First-principles data

- hexagonal boron nitride, N_B-H_i associate, at the measured lattice, charge 0, spin 1/2, about Cs symmetry, nucleus: B with 3 N at 1.42 to 1.46 Å, 2.92 Å from the atom with the most spin, mean of 2 alike: HSE06 hybrid DFT (remark: in a test radical the isotropic part was over 25% off the all-electron value) isotropic hyperfine parameter a for ¹¹B -0.24 MHz, dipolar hyperfine coupling T of ¹¹B (A∥ = a_iso + 2T) 0.76 MHz
- magnesium oxide (Fm-3m, #225), B_Mg-Sc_Mg associate, charge -1, spin 1/2, about Cs symmetry, nucleus: B with 1 O at 1.37 Å, 2 Mg at 2.33 Å and 1 Sc at 2.38 Å, part of the defect and with the most spin: r2SCAN on HSE06 geometries (remark: in a test radical the isotropic part was over 25% off the all-electron value) isotropic hyperfine parameter a for ¹¹B 287 MHz, dipolar hyperfine coupling T of ¹¹B (A∥ = a_iso + 2T) 38.3 MHz
- w-aluminum nitride, B_Al-Ca_Al associate, charge +1, spin 1, about C1 symmetry, nucleus: B with 3 N at 1.45 to 1.54 Å, part of the defect, 2.82 Å from the atom with the most spin: r2SCAN on HSE06 geometries (remark: in a test radical the isotropic part was over 25% off the all-electron value) isotropic hyperfine parameter a for ¹¹B 0.21 MHz, dipolar hyperfine coupling T of ¹¹B (A∥ = a_iso + 2T) 0.28 MHz